formula; space group; method; elastic stiffness coefficient c11 [GPa]; elastic stiffness coefficient c12 [GPa]; elastic stiffness coefficient c13 [GPa]; elastic stiffness coefficient c33 [GPa]; elastic stiffness coefficient c44 [GPa]
MgY₂Se₄; I-4, No. 82; DFT (PBEsol); 18.44; 19.71; 16.29; 28.68; 6.77